hafnium oxide (HfO₂) in Pca2₁, no. 29, nitrogen atom occupying an oxygen lattice site adjacent to a strontium atom occupying a hafnium lattice site, charge +2, at a 3-fold site of O, C1 symmetry; HSE06 at r²SCAN's lattice; average distance between the defect N atom and 2 neighboring O atoms 1.337 Å